DFT results

CsRbNbCl4Br2 (I-4m2), +1.5% uniaxial strain along [001] by r2SCAN => lattice parameter a 7.338 angstrom, lattice parameter c 10.52 angstrom, volumetric mass density 3.592 g cm⁻³, avg. NN distance rNN 2.732 angstrom, distance from cesium to the closest atom in its first coordination shell 3.669 angstrom, longest center-to-vertex distance in the Cs coordination polyhedron 3.699 angstrom
Pb4Cd2TeSSe4 (C2), +0.8% biaxial strain in the (100) plane by HSE06 => lattice parameter a 7.436 angstrom, cell parameter along the b axis 12.89 angstrom, lattice parameter c 7.513 angstrom, volumetric mass density 7.546 g cm⁻³, avg. NN distance rNN 2.869 angstrom, distance from selenium to the closest atom in its first coordination shell 2.756 angstrom